DFT results

Formula, Symmetry, System, Theory, Remark, Result
4H-SiC, P63mc, "C on Si's site next to vanadium (V, which isn't a vacancy) on Si's site, 4H polytype, charge -1, spin 1, on the quasi-cubic site of Si and the quasi-cubic site of Si, about C1 symmetry, nucleus: Si with 4 C at 1.83 to 1.90 Å, 3.11 Å from the atom with the most spin", PBEsol on HSE06 geometries, -, net spin within the atom's Voronoi cell 0.015 electrons
diamond cubic silicon, -, "complex of substitutional tin and a copper interstitial, charge 0, spin 1/2, about C2v symmetry, nucleus: Cu with 9 Si at 2.44 to 2.79 Å and 1 Sn at 2.77 Å, part of the defect and with the most spin", PBEsol on HSE06 geometries, probably depends on the cell's size, net spin within the atom's Voronoi cell 0.089 electrons
alpha-Al2O3, R-3c, "interstitial Ru, charge -1, spin 1/2, about C1 symmetry, nucleus: Ru with 4 O at 2.01 to 2.52 Å and 3 Al at 2.19 to 2.28 Å, part of the defect and with the most spin", r2SCAN on HSE06 geometries, this charge is never the stable one, net spin within the atom's Voronoi cell 0.719 electrons
monoclinic hafnium oxide, -, "iridium interstitial, charge +2, spin 1/2, about Ci symmetry, nucleus: Hf with 7 O at 2.04 to 2.26 Å, 3.78 Å from the atom with the most spin, mean of 2 alike", HSE06 hybrid DFT, -, net spin within the atom's Voronoi cell -0.001 electrons; d-orbital spin population in the atom's PAW sphere -0.001 electrons
zinc-blende gallium phosphide, -, "complex of a silicon atom occupying a gallium lattice site and a gallium vacancy, charge 0, spin 1, about Cs symmetry, nucleus: P with 4 Ga at 2.36 to 2.38 Å, 3.85 Å from the atom with the most spin, mean of 2 alike", HSE06 hybrid DFT, -, net spin within the atom's Voronoi cell 0.042 electrons; s contribution to the site's PAW-sphere spin magnetisation 0.002 electrons; p-orbital spin population in the atom's PAW sphere 0.026 electrons
A-lanthanum oxide, -, "complex of a silicon atom occupying a lanthanum lattice site and an oxygen vacancy, charge +2, spin 1/2, on the O site with 6 La at a mean 2.73 Å, about Cs symmetry, nucleus: La with 6 O at 2.32 to 2.70 Å, 4.14 Å from the atom with the most spin, mean of 2 alike", PBEsol on HSE06 geometries, -, net spin within the atom's Voronoi cell 0.103 electrons
α-quartz SiO2, P3221, "Zr on Si's site next to interstitial Li, charge 0, spin 1/2, about C2 symmetry, nucleus: Si with 4 O at 1.59 to 1.62 Å, 3.2 Å from the atom with the most spin, mean of 2 alike", DD-PBE0 on HSE06 geometries, -, net spin within the atom's Voronoi cell 0.003 electrons
beta-silicon nitride, -, "complex of a magnesium atom occupying a silicon lattice site and a phosphorus atom occupying a silicon lattice site, charge +1, spin 1, about C1 symmetry, nucleus: Si with 4 N at 1.72 to 1.74 Å, 1.74 Å from the atom with the most spin", r2SCAN on HSE06 geometries, -, net spin within the atom's Voronoi cell -0.002 electrons
zinc-blende SiGe, -, "palladium atom occupying a silicon lattice site, an ordered alloy, charge -1, spin 1/2, about C1 symmetry, nucleus: Ge with 4 Si at 2.40 to 2.41 Å, 6.13 Å from the atom with the most spin", PBEsol on HSE06 geometries, not the lowest state that a search found; the ground state is unsure; sensitive to the k-mesh, net spin within the atom's Voronoi cell 0.017 electrons
monoclinic ZrO2, P21/c, "Sc on Zr's site next to a vacancy of O, charge +2, spin 1/2, on the O site with 3 Zr at a mean 2.09 Å, about C1 symmetry, nucleus: Zr with 6 O at 2.03 to 2.26 Å, 3.61 Å from the atom with the most spin", PBEsol on HSE06 geometries, -, net spin within the atom's Voronoi cell -0.001 electrons
wurtzite GaN, P63mc, "Mn on Ga's site next to Si on Ga's site, charge 0, spin 5/2, about Cs symmetry, nucleus: Mn with 4 N at 2.07 to 2.13 Å, part of the defect and with the most spin", HSE06 hybrid DFT, -, net spin within the atom's Voronoi cell 4.574 electrons; s contribution to the site's PAW-sphere spin magnetisation 0.028 electrons; p-orbital spin population in the atom's PAW sphere 0.070 electrons; d-orbital spin population in the atom's PAW sphere 4.310 electrons
diamond-cubic germanium, -, "complex of substitutional nitrogen and an oxygen interstitial, at the measured lattice, charge 0, spin 1/2, about C1 symmetry, nucleus: Ge with 4 Ge at 2.45 Å, 4.03 Å from the atom with the most spin, the higher in isotropic coupling's size of 2 such", PBEsol on HSE06 geometries, -, net spin within the atom's Voronoi cell 0.032 electrons
cubic gallium arsenide, -, "tantalum atom occupying a gallium lattice site, charge +1, spin 1/2, about D2d symmetry, nucleus: Ga with 4 As at 2.45 to 2.50 Å, 4.04 Å from the atom with the most spin, mean of 4 alike", PBEsol on HSE06 geometries, -, net spin within the atom's Voronoi cell 0.000 electrons
β-gallium oxide, C2/m, "complex of an iron atom occupying a gallium lattice site and a tin atom occupying a gallium lattice site, charge +1, spin 5/2, on the Ga site with 6 O at a mean 2.00 Å and the Ga site with 6 O at a mean 2.00 Å, about C1 symmetry, nucleus: Fe with 6 O at 1.93 to 2.18 Å, part of the defect and with the most spin", r2SCAN on HSE06 geometries, -, net spin within the atom's Voronoi cell 4.190 electrons